ordered Mg0.5Hg0.5S0.625Se0.375 in R3m, No. 160
functional: PET-OMat-S (machine-learned potential)
lowest optical phonon at the zone centre (negative if imaginary): 16.20 cm⁻¹

MgAgAs-type TiPtGe
functional: PBEsol
lowest optical phonon at the zone centre (negative if imaginary): 199.1 cm⁻¹
mean electronic relative permittivity: 19.14
long-wavelength refractive index (mean over directions): 4.375
birefringence (extraordinary less ordinary index): 0.000

Ga7AlSb8 in P3m1
functional: PET-OMAD-S (machine-learned potential)
lowest optical phonon at the zone centre (negative if imaginary): 21.82 cm⁻¹

SrMg2CO in P3m1, No. 156, -1.6% biaxial strain parallel to (10-10)
functional: SevenNet-0 (machine-learned potential)
lowest optical phonon at the zone centre (negative if imaginary): 130.6 cm⁻¹